Simulation summary

GeCl4 adsorbed on bare monoclinic HfO2(-111), coverage 0.76 per nm², reacted: split into GeCl3 (on Hf and O) and Cl (on Hf), 1 Ge-Cl bond opened
functional: rev-vdW-DF2//r²SCAN+rVV10
remark: not checked against measurements; other products may be lower
reactive adsorption energy from the gas (negative if exothermic): -2.07 eV